1. HgAg2SiSe4 (Pmn2_1): DFT-PBEsol computed band gap 0.00 eV
2. Ca3N2 (P-3m1), (11-20) surface, 7.7 Å film: hybrid DFT (HSE06) computed band gap 1.29 eV; vs measured: bulk Ca3N2 (α, anti-bixbyite, Ia-3): band gap = 1.55 eV
3. PbPdF6 (R-3m), (11-20) surface plane, 11.0 Å thick film: hybrid DFT (HSE06) computed band gap 3.19 eV
4. ZnBeTe2 (Pmc2_1), (010) surface plane, 21.4 Å thick film: HSE03 computed band gap 2.37 eV